Computed values

| formula | space group | case | method | remark | result |
|---|---|---|---|---|---|
| an extra Hf atom in amorphous InGaZnO4 | - | Fermi level at mid-gap | r²SCAN+rVV10 on r²SCAN geometries | not checked against measurements; a learned potential made the glass; the cell was lower at charge +3, which isn't counted | q of the most stable charge state 4 e |
| aqueous [NbO(HSO4)(SO4)(H2O)3] | - | pentagonal bipyramidal, singlet, ligand bound by 3 sulfuryl O, protonated at sulfuryl O; ligand, in any protonation state: sulfate | B3LYP-D4/C-PCM with no outer waters | - | shortest bond length from Nb to the ligand's sulfuryl O 2.123 Å; longest bond length from Nb to the ligand's sulfuryl O 2.265 Å; bond length R(Nb–O_oxo) 1.704 Å; d(Nb–OH2) 2.175 Å |
| cubic PbSe | Fm-3m | - | r2SCAN meta-GGA | - | Bader charge of Pb on the site beside 6 Se 0.95 e; Bader charge of Se on the site beside 6 Pb -0.95 e |
| quartz (SiO2) | P3221 | defect pair of silicon-site tin and oxygen-site sulfur, charge +3, spin 1/2, about C1 symmetry, nucleus: S with 2 O at 1.55 Å, part of the defect and with the most spin | r²SCAN on HSE06 geometries | the sign means little, as η is near 1 | quadrupole coupling constant (QCC) eQV_zz/h for sulfur-33 -30.9 MHz |